At the r2SCAN+D3(BJ) level, a two-dimensional (2D) nanosheet of HfZr2TiSe8 (space group P2/m, monoclinic) (2L) shows a cleavage energy of 0.37 J m-2.